Simulation summary

## KLi2Sb [#225]
DFT (PBEsol) results
directionally averaged hole effective mass (harmonic mean): 0.228 m₀
Hill-averaged shear modulus GH: 15.86 GPa
VRH-averaged elastic modulus E: 39.67 GPa
c11: 58.94 GPa
c12: 10.25 GPa